Calculated properties

[HSE06] Fe2B2O5 (space group P-1): maximum magnitude of the atomic-sphere moment μ(Fe) = 3.44 μ_B
[r²SCAN] Zr2GaAl5 (space group Pbam): electric field gradient Vzz at Zr = -0.16 ×10²¹ V/m², asymmetry parameter of the electric field gradient at Zr = 0.56, size of the Zr NMR quadrupolar coupling CQ = 0.693 MHz, max. NQR freq. (Zr) = 0.197 MHz, electric field gradient Vzz at Ga = 6.37 ×10²¹ V/m², asymmetry parameter of the electric field gradient at Ga = 0.02